Formula & Symmetry & System & Method & Shortest hydrogen-copper distance [Å] \\
\hline
Cu & Fm-3m, cubic & Mo_Cu + H_i defect complex, supercell of 108 sites, pair distance 1.87 Å, 4 shared host neighbours, H with 5 neighbouring Cu & r2SCAN & 1.83 \\